α-cristobalite SiO2(101) with 4.9 single silanols per nm², band of the O-H stretch of hydrogen-bonded OH bonded to Si (2 modes per cell) at the reacting site after the step O-MoCl4* + N2H4 → O-MoCl3(NHNH2)* + HCl (earlier: MoCl5 binds at O-H and loses Cl as HCl), 1.6 nm² cell
functional: rev-vdW-DF2
remark: the product may have lower forms
average length of the bonds undergoing the stretching vibration: 0.985 Å